Simulation summary

Compound, Symmetry, Theory, Result
CuSeO3, Pbca, r2SCAN, shortest Se–O bond length 1.69 angstrom; shortest Cu–O bond length 1.95 angstrom
TiCrCo2, P4/mmm, r2SCAN, shortest Cr–Co bond length 2.53 angstrom; shortest Ti–Co bond length 2.53 angstrom